DFT results

| compound | symmetry | system | theory | remark | surface energy [J/m²] |
|---|---|---|---|---|---|
| La9Ga4 | I4/m | (001) surface, 7.6 Å film | optB88-vdW | doubtful: it includes the strain energy of another functional's geometry | 0.90 |